{"compound": "ordered WS0.5Se1.5", "system": "freestanding sheet, +0.5% biaxial strain in its plane", "method": "PET-OMat-S (machine-learned potential)", "energy relative to the unstrained cell [meV/atom]": 0.612, "mean in-plane stress, positive in tension [N/m]": 0.605}
{"compound": "MnS", "space_group": "Fm-3m", "method": "DFT-PBE", "magnetic moment [μB per atom]": 2.23}
{"compound": "rhombohedral NiCoO2", "space_group": "R-3m", "system": "+0.75% biaxial strain in the (0001) plane", "method": "DFT-PBEsol", "mean Fermi velocity [10⁵ m/s]": 2.320, "energy relative to the unstrained cell [meV/atom]": 0.899, "mean in-plane stress, positive in tension [GPa]": 2.358}
{"compound": "MoSSe", "space_group": "P-6m2", "system": "P-6m2 order with 35% unlike pairs", "method": "PET-OMat-S+D3(BJ) (machine-learned potential)", "volume [Å³ per atom]": 18.5}
{"compound": "tetragonal ordered Hf0.25Ti0.25Zr0.5O2", "space_group": "P-42m", "system": "-2% uniaxial strain along [001]", "method": "optB88-vdW", "volume [Å³ per atom]": 10.9}
{"compound": "cubic ZrNb2", "space_group": "Fd-3m", "method": "DFT (r2SCAN)", "computed band gap [eV]": 0.00}
{"compound": "hexagonal Ta2NbN3", "space_group": "P-6", "system": "-1% biaxial strain in the (10-10) plane", "method": "DFT-PBEsol", "lattice constant c [Å]": 2.867, "density [g/cm³]": 12.38, "mean distance to the nearest neighbour [Å]": 2.066, "shortest distance from N to its first shell of neighbours [Å]": 2.024, "longest distance from N to its first shell of neighbours [Å]": 2.158, "strain normal to the (10-10) plane [%]": 0.752}
{"compound": "monoclinic Zr3NbMo2N6", "space_group": "Cm", "system": "-0.5% biaxial strain in the (010) plane", "method": "DFT (r2SCAN)", "lattice constant a [Å]": 15.47, "lattice constant b [Å]": 3.115, "lattice constant c [Å]": 5.684, "density [g/cm³]": 7.791, "mean distance to the nearest neighbour [Å]": 2.195, "shortest distance from Mo to its first shell of neighbours [Å]": 2.199}